Simulation summary

DFT-PBEsol predicts that orthorhombic Nd2 Ni7 P4 in No. 31 has a resistivity at 300 K of 93.0 μΩ cm.
DFT-r2SCAN predicts that tetragonal Ga2 Ti1 in No. 141 has a resistivity at 300 K of 21.0 μΩ cm.
DFT-r2SCAN gives rhombohedral O2 Ti3 in No. 167 a resistivity at 300 K of 71.0 μΩ cm.
DFT-r2SCAN gives hexagonal Au1 Ca3 Ge2 In3 in No. 189 a resistivity at 300 K of 24.0 μΩ cm.
DFT-r2SCAN gives tetragonal In1 Rh2 Zr1 in No. 139 a resistivity at 300 K of 14.0 μΩ cm.
PBEsol with spin–orbit coupling predicts that rhombohedral Ca2 Ir1 Si1 in No. 160 has a resistivity at 300 K of 42.0 μΩ cm.
DFT-PBEsol predicts that cubic B12 Np1 in No. 225 has a resistivity at 300 K of 11.0 μΩ cm.
DFT-PBEsol gives tetragonal As2 Ca1 Co2 in No. 139 a resistivity at 300 K of 24.0 μΩ cm.